Crystal  Space group  Functional  Result
La2RhPdP2  P-6m2  r2SCAN  ⟨V_Bader⟩(La) 20.8 Å3; ⟨V_Bader⟩(Rh) 20.7 Å3; ⟨V_Bader⟩(Pd) 20.6 Å3; ⟨V_Bader⟩(P) 21.2 Å3
YZr6Sn4  R-3m  r2SCAN  interband ε2 at 3 eV 13; interband ε2 at 5 eV 11
TiTaCAs  P-6m2  r2SCAN  volume-normalized absorption cross section of a small nanosphere in water (400–700 nm) 13 μm²/μm³; volume-normalized absorption cross section of a small nanosphere in water (700–1350 nm) 4.3 μm²/μm³
CePtAl  Pnma  r2SCAN  saturation magnetization 0.21 T; P(EF) 64 %
Rb2GaSb2  Pnma  r2SCAN+rVV10  electron effective mass m* 0.84 m_0
Ca3La3Au4  Amm2  r2SCAN  dNN(Ca–Au) 3.15 Å; dNN(La–Au) 3.16 Å
SrTa4S8  P-1  r2SCAN+rVV10  electric field gradient Vzz at Sr -8.00 ×10²¹ V/m²; quadrupole asymmetry parameter for strontium 0.47; Sr NQCC (absolute value) 59.0 MHz; frequency of the uppermost Sr NQR line 9.66 MHz
ScMg2In  Amm2  r2SCAN  real part of the relative permittivity at 633 nm -6.9; imaginary part of the dielectric constant at a wavelength of 633 nm 21
strontium zinc oxysulfide  Pnma  r2SCAN  G 32.6 GPa; Young's modulus E 84.0 GPa; Poisson ratio 0.29; density ρ 4.28 g/cm3; bulk modulus of elasticity 65.6 GPa; universal elastic anisotropy (AU) 0.74
strontium hydride fluoride  P4/nmm  r2SCAN  electron DOS effective mass 0.68 m_0; effective DOS Nc (T = 300 K) 1.4e+19 per cm³; energy separation to the next conduction band 2.63 eV; valence-band hole effective mass 1.2 m_0; hole density-of-states effective mass 1.1 m_0; effective density of states in the valence band at 300 K 3.1e+19 per cm³
Sc5Ru6Sb  Immm  r2SCAN  real part of the relative permittivity at 633 nm 8.1; imaginary part of the dielectric constant at a wavelength of 633 nm 14
Rb2ThF6  P-62m  r2SCAN shifted to the HSE06 gap  refractive index n (λ → ∞) 1.51; electronic contribution to the dielectric constant 2.27; n(589 nm) 1.52; birefringence Δn at long wavelengths 0.004; birefringence at 589 nm 0.004; Abbe number 95